{"compound": "transition state of the gas-phase silylation RhCp(CO)2 + SiH4 → Rh(SiH3)(CO)2 + CpH", "system": "singlet PES, step 1/2", "method": "ωB97X-D3(BJ)", "Rh-C distance (bond that the reaction breaks) [Å]": 2.25, "Rh-C Mayer bond order (bond that the reaction breaks)": 1.36, "H-Si distance (bond that the reaction breaks) [Å]": 1.55, "H-Si Mayer bond order (bond that the reaction breaks)": 0.71, "Rh-Si distance (bond that the reaction forms) [Å]": 2.70, "Rh-Si Mayer bond order (bond that the reaction forms)": 0.34}